Calculated properties

compound & case & theory & remark & result \\
\hline
bare tungsten(110) & reaction Ru(EtCp)2 → Ru(EtCp)* + EtCp* (Ru(EtCp)2 = bis(ethylcyclopentadienyl)ruthenium) at a full inhibitor layer of ethanol (bound by EtOH → C2H5O* + ½ H2; 6.7 per nm²), 1.48 nm² cell, gas at 10 Pa & transition-state theory on r2SCAN+rVV10 & not checked against measurements; from a constrained structure, not a true saddle; the inhibitors move aside, over an unknown barrier; with estimated vibrations & log10 of the prefactor of the reaction from the adsorbed state in s⁻¹ at 250 °C 12.6; log10 of the first-order rate constant for reaction of the adsorbed species, in s⁻¹, at 250 °C -56.2 \\
zinc-blende InSb & interstitial Ti & r2SCAN+rVV10 & - & titanium Bader net charge at a total defect charge of +3 1.27 e; titanium Bader net charge at a total defect charge of +2 1.16 e; titanium Bader net charge at a total defect charge of +1 0.99 e \\
one Rh atom on a free-standing 1H-WS$_{2}$ monolayer with a top-bottom S vacancy pair at the closest possible separation & where it lands, in a periodic sheet of 79 atoms & HSE06+rVV10 on r2SCAN+rVV10 geometries & - & HOMO energy referenced to vacuum at the atom-bearing face -5.99 eV; lowest unoccupied eigenvalue aligned to the electrostatic vacuum potential on the atom's side -4.08 eV \\
amorphous Si$_{3}$N$_{4}$ film surface with NH$_{2}$ and NH site densities of 4.3 and 4.3 nm⁻², respectively & reaction BuNH2 → C4H11N* (in which the surface's N-Si bond parts; BuNH2 = butylamine), 1.16 nm² cell, gas at 10 Pa & transition-state theory on HSE06-D3(BJ)//r2SCAN+rVV10 & r2SCAN+rVV10 missed its lab check on sticking probabilities; its edge-sharing tetrahedra may be unusually reactive; one patch of a glass that a learned potential made; the slab has a lower form & E$_{a}$(from adsorbed state, 250 °C) in the Arrhenius rate law 1.01 eV; log10 of the first-order rate constant for reaction of the adsorbed species, in s⁻¹, at 250 °C 3.5; log10(r$_{fwd}$ / s⁻¹) per site at 250 °C, reverse reaction neglected -3.1 \\
elementary step *AlH3Cl + *RuCl3 → *RuHCl3 + *AlH2Cl on the Ru(0001) surface & - & harmonic transition-state theory on rev-vdW-DF2 & this method missed its lab check on barriers; only an estimate, as no saddle converged & log10 of the forward rate constant in site⁻¹ s⁻¹ at 200 °C and unit coverages 6.6; log10 of the forward rate constant in site⁻¹ s⁻¹ at 300 °C and unit coverages 7.5; log10 of the forward rate constant in site⁻¹ s⁻¹ at 400 °C and unit coverages 8.2; log10 of the backward rate constant in site⁻¹ s⁻¹ at 300 °C and unit coverages 6.6 \\
slab model of the orthorhombic Pca21 ZrO$_{2}$ (001) surface (free-standing, 8 cation layers) & polar axis c, with 1 × (OH⁻ added on the positive face and H⁺ added on the negative face) per 27 Å² cell & HSE06 on r2SCAN+rVV10 geometries & not checked against measurements; sensitive to the arrangement of H; the k-mesh can miss a band edge & ionization energy at the positive polar face 7.41 eV; ionization energy of the negative polar surface 7.18 eV; EA of the positively polarized surface 2.37 eV; EA (negative polar face) 2.14 eV; calculated bandgap (counting any surface states) 5.0 eV \\
O at an interstitial site in amorphous In-Zn oxide (In:Zn = 1:3 at. ratio) & charge 0, as a peroxide ion, with O bonded to Zn at 1.94 Å, In at 2.17 Å, and O bonded to Zn at 1.98 Å, In at 2.24 Å, In at 2.63 Å & r²SCAN & a learned potential made the glass & bond distance R_O–O 1.488 Å; highest harmonic frequency from a partial Hessian of the defect atoms only 862 cm-1; mean q$_{Bader}$ of that O -0.71 e \\
amorphous In-Ga-Zn-O (In:Ga:Zn = 1:4:1) & O atom (bonded to 2 Ga and 1 Zn; 3.84 Å from the defect) at interstitial H (charge +1; as a hydroxyl; nearest metals Ga at 2.5 Å, Zn at 2.5 Å, In at 3.0 Å, Ga at 3.4 Å and In at 3.4 Å) & r²SCAN & such values missed their lab check; a learned potential made the glass & ¹⁷O quadrupolar coupling constant C_Q 5.74 MHz; quadrupole asymmetry parameter η 0.34 \\
gas-phase dissociative ionization e⁻ + MoCp(OH)2 → Mo(OH)2 + Cp⁺ + 2 e⁻ & - & PBE0-D3(BJ)//ωB97X-D3(BJ) & not checked against measurements; a ground state's spin is unsure & thermodynamic threshold energy at 0 K 11.62 eV \\
cubic GaP & interstitial H, charge -1, no free-carrier scattering, 1e20 defects/cm³ & HSE06 (partly with r2SCAN force constants) + T-matrix and Boltzmann transport & the same calculation in r2SCAN missed its lab check on dopants that give free carriers; the defect's scattering is probably a little low & average phonon-defect scattering rate at 0.5 THz due to force-constant changes only 0.014 ns⁻¹; average phonon-defect scattering rate at 1 THz due to force-constant changes only 0.30 ns⁻¹; average phonon-defect scattering rate at 1.5 THz due to force-constant changes only 4.3 ns⁻¹; average phonon-defect scattering rate at 2 THz due to force-constant changes only 180 ns⁻¹; average phonon-defect scattering rate at 3 THz due to force-constant changes only 55 ns⁻¹ \\
isolated neutral Ti–Sn diatomic system & lowest electronic state found, head-on collision, by centre-of-mass energy & scalar-relativistic Hartree-Fock & not checked against measurements & r$_{min}$(E = 1000 eV) 0.608 Å; r$_{min}$(E = 3000 eV) 0.4208 Å \\
porous organosilicate glass (SiCOH) with a CH3:Si ratio of 2:3 (Si$_{27}$C$_{18}$O$_{45}$H$_{54}$ model) & reaction Si-O + H2 → Si-H + H-O of one molecule with one Si-O bond, at one 1.61 Å bond picked as typical, with the attacked Si bonded to 4 O, and the leaving O to 2 Si at an angle of 143° to the bond & PBE0-D3(BJ) on r2SCAN+rVV10 geometries & not checked against measurements; the glass is a bond-switching model & energy of the pre-reaction complex relative to the gas-phase molecule and the bare glass -0.09 eV \\
amorphous SiO$_{2}$ with 4.1 OH per 100 Å² of surface & bis(ethylcyclopentadienyl)ruthenium adsorbed on a full inhibitor layer of tris(dimethylamino)(methyl)silane (bound by SiMe(NMe2)3 + H* → SiC5H15N2* + C2H7N; 1.4 per nm²), less one molecule per cell,, 1.45 nm² cell & transition-state theory on r2SCAN+rVV10 & not checked against measurements; one patch of a glass that a learned potential made; the slab has a lower form; with estimated vibrations & Arrhenius parameter E$_{a}$ of molecular desorption at 250 °C 1.05 eV; base-10 logarithm of the Arrhenius A factor for non-dissociative desorption in s⁻¹ at 250 °C 18.2; log10(k$_{des}$/s⁻¹) for molecular desorption at 150 °C 5.8; log10(k$_{des}$/s⁻¹) for molecular desorption at 250 °C 8.2; log10(k$_{des}$/s⁻¹) for molecular desorption at 350 °C 9.8 \\
amorphous In-Ga-Zn-O (In:Ga:Zn = 10:1:1) & In atom (bonded to 6 O; 2.67 Å from the defect) at interstitial H (charge +1; as a hydroxyl; nearest metals In at 2.6 Å, In at 2.7 Å, In at 2.7 Å, Ga at 2.9 Å and In at 3.0 Å) & LAK on r2SCAN geometries & such values missed their lab check, which had only other elements; a learned potential made the glass & ¹¹⁵In C_Q 251 MHz \\
[WO$_{2}$(C$_{6}$H$_{5}$O)(OH)(H$_{2}$O)$_{2}$] (solvent: water) & octahedral, singlet, ligand bound by 1 phenolic O; ligand, in any protonation state: phenolate & ωB97M-V/SMD//B3LYP-D4 with 12 explicit outer waters & - & total outer-water charge (IAO) 0.18 e \\
amorphous InGaZnO4 (cooled at 270 K/ps) & Zn atom (neighbours O at 1.88, 1.93, 1.98 and 2.32 Å; nearest metal In at 2.80 Å; 4.78 Å from the defect) at an O vacancy holding one H (charge 0; as H on metal; the missing O was bonded to 2 In and 2 Zn; nearest metals Zn at 1.7 Å, Zn at 1.7 Å, In at 2.7 Å, Ga at 3.0 Å and In at 3.2 Å) & r²SCAN & a learned potential made the glass; the structure isn't a minimum in HSE06; it may ionize in a larger cell; this form is never the stable one in HSE06 & integrated s spin density within the atom's PAW sphere 0.000 electrons; spin-up minus spin-down p occupancy of the atom's PAW sphere 0.015 electrons; d-orbital spin population in the atom's PAW sphere 0.027 electrons \\